DFT results

Task: estimate the PBEsol ΔSCF on r2SCAN+rVV10 geometries result for a Cl atom (bonded to Ta, and to W of the surface; one of 2 alike) of intact adsorbed TaCl5 on bare W(110) (coverage 0.88 per nm²) (remark: not checked against measurements; partly dissociated, with a bond stretched by over 18%; at best metastable, as a reacted form is lower).
Answer: ΔE_B(Cl 2p3/2) + Φ(adsorbate-free surface), relative to the average over 5 Cl bonded to Ta in gaseous TaCl5 -1.77 eV

Q: What does HSE06 ΔSCF on r2SCAN+rVV10 geometries give for a Cl atom (in Cl3Si; bonded to Si; Cl-Si 2.02 Å; one of 2 alike) of the adsorbed product of the step Si2Cl6 → SiCl3* + SiCl3* (SiCl3 = trichlorosilyl) on bare, unpassivated (10-10) AlN (surface coverage 1.08 nm⁻²) (remark: not checked against measurements; the product may have lower forms)?
A: The E_B(Cl 2p3/2) − E_B(Cl 2p3/2, Cl bonded to Si in Si2Cl6 gas) is -1.37 eV.

Task: estimate the r2SCAN ΔSCF on r2SCAN+rVV10 geometries result for a Cl atom (bonded to 3 Ta of the surface; one of 2 alike) of reacted BCl3 (split into BCl (on Ta) and 2 × Cl (on Ta)) on bare Ta(110) (coverage 0.81 per nm²) (remark: not checked against measurements; other products may be lower).
Answer: BE(Cl 2p3/2) + Φ(adsorbate-free surface) − BE(Cl 2p3/2, Cl bonded to B in BCl3 gas) -2.37 eV, Cl 2p3/2 BE shift, initial-state part (adsorbate-free surface WF added, reference: Cl bonded to B in gas-phase BCl3) 0.95 eV and Cl 2p3/2 BE shift due to final-state effects, referenced to Cl bound to B in BCl3 vapor (WF of the adsorbate-free surface added to the BE) -3.32 eV

Q: What does r2SCAN ΔSCF on r2SCAN+rVV10 geometries give for a Cl atom (in Cl4Ta; bonded to Ta, and to Zn of the surface; one of 2 alike) of reacted TaCl5 (split into Cl4Ta (on F, O and Zn) and Cl (on Zn)) on fluorinated wurtzite ZnO(10-10) with 11.9 F per nm² (surface coverage 0.75 nm⁻²) (remark: not checked against measurements; the surface is metastable, as it has a lower form; other products may be lower)?
A: The Cl 2p3/2 core-electron binding-energy shift relative to molecular TaCl5 in the gas phase, Cl bound to Ta, mean over 5 atoms is 0.09 eV, the initial-state effect on the chlorine 2p3/2 binding-energy shift with respect to Cl bound to Ta in gas-phase TaCl5, an average over 5 such atoms is 0.92 eV and the core-hole screening (final-state) term of the Cl 2p3/2 shift relative to Cl bonded to Ta in gaseous TaCl5, a 5-atom average is -0.83 eV.

Q: What does r2SCAN ΔSCF on r2SCAN+rVV10 geometries give for a Cl atom (bonded to B) of intact adsorbed BCl3 on a-HfO2 (6.7 F/nm²) (surface coverage 0.84 nm⁻²) (remark: not checked against measurements; one small patch, and a learned potential made the glass; the surface is metastable, as it has a lower form)?
A: The E_B(Cl 2p3/2) − E_B(Cl 2p3/2, Cl bonded to B in BCl3 gas) is -2.32 eV, the Cl 2p3/2 BE shift, initial-state part (reference: Cl bonded to B in gas-phase BCl3) is -1.00 eV and the final-state term of ΔBE(Cl 2p3/2) vs. gas-phase BCl3 (reference Cl bonded to B) is -1.32 eV.

Q: What does RPBE ΔSCF on r2SCAN+rVV10 geometries give for a Cl atom (in Cl4Ta; bonded to Ta, and to Ir of the surface; Cl-Ta 2.79 Å, Cl-surface Ir 2.37 Å) of reacted TaCl5 (split into Cl4Ta (on Ir and O) and Cl (on Ir)) on (111) surface of iridium with 25% of its fcc hollows occupied by oxygen in a 2×2 superstructure (surface coverage 0.98 nm⁻²) (remark: not checked against measurements; other products may be lower)?
A: The ΔE_B(Cl 2p3/2) + Φ(adsorbate-free surface), relative to the average over 5 Cl bonded to Ta in gaseous TaCl5 is -2.72 eV.

Task: estimate the r2SCAN ΔSCF on r2SCAN+rVV10 geometries result for a Cl atom (bonded to Si, and to Ti of the surface; one of 2 alike) of intact adsorbed SiCl4 on hydroxylated anatase TiO2(001), with 4.7 terminal OH per nm² (coverage 0.78 per nm²) (remark: not checked against measurements; the real surface's full reconstruction is left out).
Answer: E_B(Cl 2p3/2) − E_B(Cl 2p3/2, Cl bonded to Si in SiCl4 gas) -2.02 eV, Cl 2p3/2 BE shift, initial-state part (reference: Cl bonded to Si in gas-phase SiCl4) -0.25 eV and final-state term of ΔBE(Cl 2p3/2) vs. gas-phase SiCl4 (reference Cl bonded to Si) -1.77 eV

Task: estimate the r2SCAN ΔSCF on r2SCAN+rVV10 geometries result for a Cl atom (bonded to W) of intact adsorbed WOCl4 on pristine molybdenum (110) substrate (surface coverage 0.89 nm⁻²) (remark: not checked against measurements; partly dissociated, with a bond stretched by over 18%; at best metastable, as a reacted form is lower; a charge-transfer final state, so the main line may lie higher).
Answer: BE(Cl 2p3/2) + Φ(adsorbate-free surface) − BE(Cl 2p3/2, Cl bonded to W in WOCl4 gas) -3.65 eV and Cl 2p3/2 BE shift due to final-state effects, referenced to Cl bound to W in WOCl4 vapor (WF of the adsorbate-free surface added to the BE) -1.95 eV

Q: What does HSE06 ΔSCF on r2SCAN+rVV10 geometries give for a Cl atom (in Cl2MoO2; bonded to Mo; one of 2 alike) of reacted MoO2Cl2 (turned into Cl2FMoO2 (with F from the slab, on F and Ga)) on GaN(10-10), with one F on each top Ga and one H on each top N (surface coverage 1.01 nm⁻²) (remark: not checked against measurements; other products may be lower)?
A: The E_B(Cl 2p3/2) − E_B(Cl 2p3/2, Cl bonded to Mo in MoO2Cl2 gas) is -1.95 eV.

Q: What does PBEsol ΔSCF on r2SCAN+rVV10 geometries give for a Cl atom (bonded to Mo, and to La of the surface) of intact adsorbed MoO2Cl2 on bare hexagonal La2O3(0001) (coverage 0.83 per nm²) (remark: not checked against measurements; a little less sure, as it converged slowly)?
A: The E_B(Cl 2p3/2) − E_B(Cl 2p3/2, Cl bonded to Mo in MoO2Cl2 gas) is -3.35 eV.

Q: What does PBEsol ΔSCF on r2SCAN+rVV10 geometries give for a Cl atom (in Cl5Si2; bonded to Si; one of 5 alike) of the adsorbed product of the step O-H* + Si2Cl6 → O-Si(SiCl3)Cl2* + HCl (SiCl3 = trichlorosilyl) on (110)-oriented GaAs whose outermost Ga atoms each carry one OH and whose outermost As atoms each carry one H (surface coverage 0.74 nm⁻²) (remark: not checked against measurements; the surface is metastable, as it has a lower form; the product may have lower forms)?
A: The E_B(Cl 2p3/2) − E_B(Cl 2p3/2, Cl bonded to Si in Si2Cl6 gas) is -1.21 eV.

Task: estimate the r2SCAN ΔSCF on r2SCAN+rVV10 geometries result for a Cl atom (bonded to Si of the surface) of reacted ZrCl4 (split into Cl3Zr (on Si) and Cl (on Si)) on bare Si(111), with adatoms and rest atoms (2×2) (coverage 0.65 per nm²) (remark: not checked against measurements; the real surface's full reconstruction is left out; other products may be lower).
Answer: E_B(Cl 2p3/2) − E_B(Cl 2p3/2, Cl bonded to Zr in ZrCl4 gas) -2.07 eV, Cl 2p3/2 BE shift, initial-state part (reference: Cl bonded to Zr in gas-phase ZrCl4) -0.27 eV and final-state term of ΔBE(Cl 2p3/2) vs. gas-phase ZrCl4 (reference Cl bonded to Zr) -1.80 eV

Q: What does r2SCAN ΔSCF on r2SCAN+rVV10 geometries give for a Cl atom (bonded to Si, and to Zr of the surface; one of 2 alike) of intact adsorbed SiCl4 on hydroxyl-covered monoclinic ZrO2(-111) with a bridging OH density of 4.5 × 10¹⁴ cm⁻² (surface coverage 0.75 nm⁻²) (remark: not checked against measurements; partly dissociated, with a bond stretched by over 18%; a bond of the surface opens)?
A: The E_B(Cl 2p3/2) − E_B(Cl 2p3/2, Cl bonded to Si in SiCl4 gas) is -3.44 eV, the Cl 2p3/2 BE shift, initial-state part (reference: Cl bonded to Si in gas-phase SiCl4) is -1.67 eV and the final-state term of ΔBE(Cl 2p3/2) vs. gas-phase SiCl4 (reference Cl bonded to Si) is -1.77 eV.